DFT results

Task: estimate the r2SCAN result for CaSc4Au5 [P4/mmm].
Answer: elastic constant C11 136 GPa, elastic constant C12 81.3 GPa, elastic constant C13 77.7 GPa, elastic constant C33 148 GPa, elastic constant C44 42.1 GPa and elastic constant C66 48.0 GPa

Task: estimate the r2SCAN+U result for MnAlO3 [P-1].
Answer: elastic constant C45 3.5 GPa, elastic constant C46 12.8 GPa and elastic constant C56 -5.8 GPa

Task: estimate the r2SCAN+rVV10 result for AgInZrTe3 [P21/m].
Answer: elastic constant C11 39.9 GPa, elastic constant C12 20.3 GPa, elastic constant C13 28.0 GPa, elastic constant C22 65.8 GPa, elastic constant C23 21.4 GPa and elastic constant C33 52.5 GPa

Task: estimate the r2SCAN+rVV10 result for C12H24CdCl6N4O2 [P-1].
Answer: elastic constant C45 -3.0 GPa, elastic constant C46 -1.6 GPa and elastic constant C56 -1.7 GPa

Q: What does r2SCAN give for Ca2Ge2Si [C2/m]?
A: The elastic constant C44 is 45.6 GPa, the elastic constant C55 is 33.8 GPa, the elastic constant C66 is 30.1 GPa, the elastic constant C15 is -14.1 GPa, the elastic constant C25 is 4.2 GPa and the elastic constant C35 is -11.6 GPa.

Q: What does r2SCAN give for Ta4Ru5Sn [P4/mmm] (remark: elastically unstable)?
A: The elastic constant C11 is 255 GPa, the elastic constant C12 is 262 GPa, the elastic constant C13 is 197 GPa, the elastic constant C33 is 335 GPa, the elastic constant C44 is 86.2 GPa and the elastic constant C66 is 89.4 GPa.

Q: What does r2SCAN give for Dy2Si2O7 [P-1]?
A: The elastic constant C45 is -11.4 GPa, the elastic constant C46 is -7.1 GPa and the elastic constant C56 is -4.1 GPa.

Task: estimate the r2SCAN+rVV10 result for C14H28N4O18S2V2 [P-1].
Answer: elastic constant C44 16.2 GPa, elastic constant C55 13.3 GPa, elastic constant C66 13.5 GPa, elastic constant C14 1.2 GPa, elastic constant C15 1.6 GPa and elastic constant C16 4.6 GPa